Compound; Functional; Remark; Thermochemical threshold energy at 0 K [eV]
reaction CrOF₂(g) + e⁻ → CrOF(g) + F⁻(g); r2SCAN-D4//ωB97X-D3(BJ); not checked against measurements; 1.85